Simulation summary

The reaction Hf(NMe2)4 → HfC8H24N4(H)* (in which the surface's O-H bond parts, with what it took from the surface in brackets; Hf(NMe2)4 = tetrakis(dimethylamido)hafnium) at a full inhibitor layer of CF3C2H4SH (bound by CF3C2H4SH + OH* → C3H4SF3* + H2O; 3.3 per nm²) on a-HfO2 slab with 6.7 surface OH per nm² (1.19 nm² cell) was studied in HSE06-D3(BJ)//r2SCAN+rVV10 (remark: not checked against measurements; from a constrained structure, not a true saddle; one patch of a glass that a learned potential made), where its transition-state energy (relative to the separated reactants) equals -0.39 eV and its activation barrier (from the adsorbed state) equals 0.42 eV.
The reaction WOCl4 → WOCl3* + Cl* at a full inhibitor layer of butanethiol (bound by BuSH → C4H9S* + ½ H2; 6.1 per nm²) on bare W(110) slab (1.48 nm² cell) was studied in optB88-vdW//r2SCAN+rVV10 (remark: not checked against measurements; the inhibitors move aside, over an unknown barrier; the top may be a constrained point on the way into the layer; the top of the way in, as none of the reaction's own was located), where its transition-state energy (relative to the separated reactants) equals 2.59 eV.
The reaction SiH3(NSi2H6) → SiH2(NSi2H6)* + H* at a full inhibitor layer of aniline (bound by aniline → C6H6N* + ½ H2; 4.5 per nm²) on bare TiN(100) slab (1.78 nm² cell) was studied in r2SCAN+rVV10 (remark: not checked against measurements), where its transition-state energy (relative to the separated reactants) equals 1.33 eV, its shift of the transition-state energy by the inhibitor (inhibited less uninhibited surface, each at its best site) equals 2.20 eV and its reaction energy (from the separated reactants to the adsorbed products) equals 1.30 eV.
Within rev-vdW-DF2//r2SCAN+rVV10, the reaction [C4H9S]* + HfCl4 → Cl* + [C4H9S]HfCl3* at a full inhibitor layer of butanethiol (bound by BuSH → C4H9S* + ½ H2; 5.7 per nm²), less one molecule per cell, on Ru(0001), with a quarter layer of O in hcp hollows (2×2) (1.76 nm² cell) (remark: not checked against measurements; the reference layer relaxed to a lower form; the top may be a constrained point on the way into the layer) is found to have a transition-state energy (relative to the separated reactants) of 1.74 eV.
The reaction [C3H3N2]* + Ru(tmm)(CO)3 → [C3H3N2]Ru(tmm)(CO)2* + CO (Ru(tmm)(CO)3 = tricarbonyl(trimethylenemethane)ruthenium) at a full inhibitor layer of imidazole (bound by imidazole → C3H3N2* + ½ H2; 6.1 per nm²), less one molecule per cell, on bare Cu(111) slab (1.48 nm² cell) was studied in rev-vdW-DF2//r2SCAN+rVV10 (remark: not checked against measurements; a higher saddle may lie on the way; a spectator ligand has slipped on or left its metal; an unconfirmed saddle), where its transition-state energy (relative to the separated reactants) equals 1.93 eV and its activation barrier (from the adsorbed state) equals 2.40 eV.
The reaction [C2H3O2]* + CoCp(CO)2 → [C2H3O2]Co(C5H5)(CO)* + CO (CoCp(CO)2 = dicarbonyl(cyclopentadienyl)cobalt) at a full inhibitor layer of acetic acid (bound by AcOH + OH* → C2H3O2* + H2O; 3.4 per nm²), less one molecule per cell, on a-SiO2 slab with 4.1 surface OH per nm² (1.45 nm² cell) was studied in optB88-vdW//r2SCAN+rVV10 (remark: not checked against measurements; an unconfirmed saddle; one patch of a glass that a learned potential made; the slab has a lower form), where its transition-state energy (relative to the separated reactants) equals 1.06 eV and its activation barrier (from the adsorbed state) equals 1.88 eV.
Within rev-vdW-DF2//r2SCAN+rVV10, the reaction Ru(tmm)(CO)3 → C7H5O3Ru* + H* (by C-H scission, and then H2O leaves to the gas; Ru(tmm)(CO)3 = tricarbonyl(trimethylenemethane)ruthenium) at a full inhibitor layer of 3-hexyne (bound by hexyne + H* → C6H11*; 2.8 per nm²) on wurtzite CoO(0001) with 5.7 bridging OH per nm² (a model of cobalt's native oxide) (1.40 nm² cell) (remark: not checked against measurements; an unconfirmed saddle; this method nearly closes the oxide's gap) is found to have a transition-state energy (relative to the separated reactants) of 2.30 eV, an activation barrier (from the adsorbed state) of 2.61 eV and a shift of the transition-state energy by the inhibitor (inhibited less uninhibited surface, each at its best site) of 1.97 eV.
Within r2SCAN+rVV10, the reaction O-[C3H9Si]* + Ru(EtCp)2 → O-Ru(EtCp)* + [C3H9Si]EtCp (Ru(EtCp)2 = bis(ethylcyclopentadienyl)ruthenium) at a full inhibitor layer of (dimethylamino)trimethylsilane (bound by SiMe3(NMe2) + H* → SiC3H9* + C2H7N; 2.8 per nm²) on hydroxylated (0001) surface of wurtzite ZnO with 5.6 bridging OH groups per nm² (1.44 nm² cell) (remark: not checked against measurements; from a constrained structure, not a true saddle; the polar slab has an unscreened field) is found to have a transition-state energy (relative to the separated reactants) of 5.45 eV and an activation barrier (from the adsorbed state) of 5.96 eV.